Q: What does TPSS give for a 2D sheet of PbAt<sub>2</sub> (2L, parallel, top-layer At over bottom-layer Pb)?
A: The IP is 5.78 eV.